| compound | case | theory | strain energy [meV per atom] | direction-averaged in-plane stress σ_ip (positive for tension) [GPa] |
|---|---|---|---|---|
| rhombohedral ScCuO2 | (11-20) biaxial strain, ε = +1.5% | rigid-ion Morse (force field) | 6.865 | 5.582 |